First-principles data

- Ag2HF3 (space group P-1): DFT (r2SCAN) shortest H–F distance 1.07 Å, shortest Ag–F distance 2.18 Å
- graphitic ZnO: DFT (r2SCAN) shortest Zn–O distance 1.97 Å
- LuCu4Al8 (space group I4/mmm): DFT (r2SCAN) shortest Cu–Al distance 2.53 Å, Cu–Cu nearest-neighbor distance 2.53 Å, Al–Al nearest-neighbor distance 2.66 Å, shortest Lu–Al distance 3.03 Å
- Au3In2Si (space group No. 63): DFT (r2SCAN) shortest Au–Si distance 2.58 Å, shortest Au–In distance 2.86 Å
- PaOI (space group No. 166): r2SCAN+rVV10 shortest Pa–O distance 2.31 Å, shortest Pa–I distance 3.26 Å
- C10H10Cl2N2O (space group No. 2): r2SCAN+rVV10 shortest H–N distance 1.03 Å, shortest C–H distance 1.08 Å, shortest C–O distance 1.23 Å, shortest C–N distance 1.29 Å, C–C nearest-neighbor distance 1.39 Å, shortest C–Cl distance 1.74 Å
- Sr3Ce2ThN6 (space group C2/m): DFT (r2SCAN) shortest Ce–N distance 2.45 Å, shortest Th–N distance 2.48 Å, shortest Sr–N distance 2.71 Å
- LiNi3Si (space group No. 63): DFT (r2SCAN) shortest Ni–Si distance 2.32 Å, shortest Li–Ni distance 2.33 Å
- Ti3Pt2Zn2 (space group No. 65): DFT (r2SCAN) Zn–Zn nearest-neighbor distance 2.39 Å, shortest Pt–Zn distance 2.59 Å, Ti–Ti nearest-neighbor distance 2.73 Å
- Mn2Pd5Zn (space group Pbam): DFT (r2SCAN) shortest Pd–Zn distance 2.58 Å, shortest Mn–Pd distance 2.67 Å
- La5Tl3 (space group No. 140): DFT (r2SCAN) La–La nearest-neighbor distance 3.22 Å, Tl–Tl nearest-neighbor distance 3.22 Å, shortest La–Tl distance 3.32 Å
- CsTl2BiBr6 (space group No. 146): r2SCAN+rVV10 shortest Bi–Br distance 2.87 Å, shortest Tl–Br distance 3.24 Å, shortest Cs–Br distance 3.48 Å